Compound; System; Method; Mean electron mass [electron masses]
laurionite (ClHOPb); +4.5% shear strain between [001] and [010]; LDA; 0.82